Computed values

PET-OMat-S (machine-learned potential) gives the (110) surface of TiRhCuSn [F-43m] (6.6 Å film) a surface energy σ of 1.28 J m-2.
MEAM (force field) predicts that the (10-11) surface of CoNi4 [R-3m] (6.3 Å film) has a surface energy σ of 2.01 J m-2.
MACE-MPA-0 (machine-learned potential) predicts that the (001) surface plane of monoclinic O3SrTc [C2/m] (12.3 Å film) has a surface energy σ of 0.90 J m-2.
DFT-PBEsol gives the (100) surface of Zn2SiO4 [I-42m] (11.8 Å film) a surface energy σ of 0.89 J m-2.
DFT-PBEsol predicts that the (10-10) surface plane of hexagonal BaInRh2 [P63/mmc] (12.0 Å film) has a surface energy σ of 1.32 J m-2.
DFT-HSE06 gives the (100) surface of MgAg2TiS4 [I-4] (14.1 Å film) a surface energy σ of 0.44 J m-2.
DFT-HSE06 predicts that the (110) surface plane of full-Heusler CsK2Sb (9.1 Å film) has a surface energy σ of 0.28 J m-2.
r2SCAN+D3(BJ)-ATM gives the (100) surface plane of tetragonal IrO4Rb4 [I4/m] (12.2 Å film) (remark: not the ground state; doubtful: it includes the strain energy of another functional's geometry) a surface energy σ of 0.61 J m-2.